Computed values

We ran PBE+D3(BJ) on ordered PtSSe0.5Te0.5 (P3m1, no. 156) and found that its density of states within about 0.2 eV of the Fermi level is 0.599 states/eV per atom.
When WNbCrN3 (Imm2) is calculated with PBEsol, the density of states within about 0.2 eV of the Fermi level is 0.420 states/eV per atom, the spin polarisation near the Fermi level is 28.27 % and the largest spin moment on one atom is 2.558 μB.
When Li2SnWSe6 (R3, no. 146) (at the lattice parameters of Li2SnWS6) is calculated with rSCAN, the density of states within about 0.2 eV of the Fermi level is 0.238 states/eV per atom.
We ran PBEsol on fcc Cu (pressurized to 7.5 GPa) and found that its density of states within about 0.2 eV of the Fermi level is 0.288 states/eV per atom, its mean Fermi velocity is 11.11 10⁵ m/s and its melting point is 1707 K. In the lab, Cu (fcc, Fm-3m) at ambient pressure shows a melting point of 1083 °C (in vacuum).